First-principles data

DFT (PBE) run on orthorhombic K2Tl2Bi (Cmce, #64) finished: mass per unit volume = 5.31 g/cc, energy above the convex hull of competing phases = -1 meV/atom, cohesive energy = 1.90 eV atom⁻¹
r2SCAN+rVV10 run on triclinic TaNbS2Cl6 (P-1, #2) finished: mass per unit volume = 3.62 g/cc, energy above the convex hull of competing phases = 44 meV/atom, cohesive energy = 4.37 eV atom⁻¹
DFT (r2SCAN) run on cubic WRuSn (F-43m, #216) finished: mass per unit volume = 11.92 g/cc, energy above the convex hull of competing phases = 196 meV/atom, cohesive energy = 5.74 eV atom⁻¹
r2SCAN+rVV10 run on rhombohedral GdBiI6 (R-3, #148) finished: mass per unit volume = 5.65 g/cc, energy above the convex hull of competing phases = 60 meV/atom, cohesive energy = 2.94 eV atom⁻¹
DFT (PBE) run on cubic PbVO3 (Pm-3m, #221) finished: mass per unit volume = 8.59 g/cc, energy above the convex hull of competing phases = 115 meV/atom, cohesive energy = 5.39 eV atom⁻¹, D(E_F) = 0.42 per eV per atom
DFT (r2SCAN) run on monoclinic NaVW2O8 (P2, #3) finished: mass per unit volume = 6.94 g/cc, energy above the convex hull of competing phases = 20 meV/atom, cohesive energy = 6.09 eV atom⁻¹
DFT (r2SCAN) run on trigonal MgMn2As2 (P-3m1, #164) finished: mass per unit volume = 4.84 g/cc, cohesive energy = 3.33 eV atom⁻¹
DFT (r2SCAN) run on rhombohedral LiMgTiRuO6 (R3, #146) finished: mass per unit volume = 4.56 g/cc, energy above the convex hull of competing phases = 44 meV/atom, cohesive energy = 5.45 eV atom⁻¹
DFT (r2SCAN) run on LN-type ZnTiO3 finished: mass per unit volume = 5.22 g/cc, energy above the convex hull of competing phases = 35 meV/atom, cohesive energy = 5.56 eV atom⁻¹; vs measured: ZnTiO3 (R-3): density 5.16 g/cm³
DFT (r2SCAN) run on cubic NaMoO3 (Pm-3m, #221) finished: mass per unit volume = 4.80 g/cc, energy above the convex hull of competing phases = 12 meV/atom, cohesive energy = 5.23 eV atom⁻¹, D(E_F) = 0.21 per eV per atom
DFT (PBE) run on SrMgSn (Pnma) finished: mass per unit volume = 4.26 g/cc, cohesive energy = 2.66 eV atom⁻¹, D(E_F) = 0.09 per eV per atom
DFT (r2SCAN) run on rhombohedral NaTaN2 (R-3m, #166), no spin finished: mass per unit volume = 8.10 g/cc, cohesive energy = 5.77 eV atom⁻¹
r2SCAN+rVV10 run on rhombohedral Sr2NI (R-3m, #166) finished: mass per unit volume = 4.94 g/cc, cohesive energy = 3.88 eV atom⁻¹
DFT (PBE) run on monoclinic Mg2(H2PO2)3(OH) (C2, #5) finished: mass per unit volume = 1.41 g/cc, energy above the convex hull of competing phases = 64 meV/atom, cohesive energy = 4.10 eV atom⁻¹
DFT (r2SCAN) run on triclinic KLaScOsO6 (P1, #1) finished: mass per unit volume = 6.64 g/cc, energy above the convex hull of competing phases = 1 meV/atom, cohesive energy = 6.05 eV atom⁻¹
DFT (r2SCAN) run on Nb2AlC MAX phase finished: mass per unit volume = 6.41 g/cc, energy above the convex hull of competing phases = 1 meV/atom, cohesive energy = 6.61 eV atom⁻¹, D(E_F) = 0.39 per eV per atom; vs measured: density 6.44 g/cm³ (ceramic)